Computed values

HSE06 hybrid DFT gives a two-dimensional (2D) nanosheet of Sb₄SSe₅ a calculated largest spacing between adjacent energy levels near the Fermi level of 0.912 eV and a calculated energy gap between occupied and unoccupied states of 0.912 eV.